Simulation summary

r2SCAN+rVV10 run on SrMg5Bi4 [P-3m1, trigonal] finished: 1D u_rms(Sr) at 0 K = 0.046 angstrom, 1D u_rms(Mg) at 0 K = 0.066 angstrom, 1D u_rms(Bi) at 0 K = 0.038 angstrom